Computed values

Compound; Symmetry; Case; Functional; Remark; Result
Ta2Mo; I4/mmm; (110) surface, 11.3 Å film; LDA; -; DOS near EF (about ±0.2 eV) 0.894 states/eV per atom
SnCuAg2Se4; I-42m, No. 121; Ag_Sn[0] center, supercell of 32 atoms; mBEEF; -; DOS near EF (about ±0.4 eV) 0.575 states/eV per atom
Al2InNP2; I-4m2, No. 119; (100) facet, 5.6 Å thick film; HISS; -; calculated smallest valence-to-conduction band gap at the same k-point 1.184 eV
Co4Pt5Zn; P4/mmm; Fe substituting for Pt (site 1 of 3), 5% Fe; r²SCAN; -; "DOS near EF (about ±0.4 eV) 0.737 states/eV per atom; spin polarisation in the vicinity of the Fermi level -61.30 %; largest local magnetic moment (spin contribution) 3.052 μB"
Ru2SrBa3O9; P-3m1, No. 164; Ir_Ru center, on 1 of 6 sublattice sites; TM; doubtful; "DOS near EF (about ±0.4 eV) 0.216 states/eV per atom; spin polarisation in the vicinity of the Fermi level 26.42 %; total magnetization of the cell 0.999 μB; largest local magnetic moment (spin contribution) 1.725 μB"
In3AuSr3Ge2; P31m, No. 157; V_Sr[0] center, 27 atoms per supercell, pure elements as reference; HSE06; doubtful: it includes the strain energy of another functional's geometry; defect formation enthalpy ΔHf 2.9 eV
In5GaAs2Sb4; Pm; Ge substituting for Sb (site 4 of 4), 1 in 8; PET-OMAD-S (machine-learned potential); -; substitutional energy 0.3 eV
AuPd3Te8; C2/m, No. 12; V_Pd[0] center (site 2 of 2), 36 atoms per supercell, pure elements as reference; r²SCAN+rVV10+SOC; doubtful: it includes the strain energy of another functional's geometry; defect formation enthalpy ΔHf 1.6 eV
Rh3S8; R-3, No. 148; Br_S center (4-fold site), on 1 of 24 sublattice sites; LAK; -; DOS near EF (about ±0.4 eV) 0.252 states/eV per atom
Mo2C; Pnnm; (010) surface, 10.4 Å film; PBEsol; -; surface energy σ 3.4 J/m^2
Co8Ge; I4/mmm, No. 139; H_i[0] center, supercell of 27 atoms; PBEsol; -; "DOS near EF (about ±0.4 eV) 1.056 states/eV per atom; spin polarisation in the vicinity of the Fermi level -47.44 %; total magnetization of the cell 33.35 μB; largest local magnetic moment (spin contribution) 1.500 μB"
Ge5Si; P21/m, No. 11; (001) facet, 9.7 Å film with H-terminated surfaces; HSE06; -; "slab thickness between the outermost non-H nuclei 7.298 Å; d_min (non-H atoms only) 2.399 Å"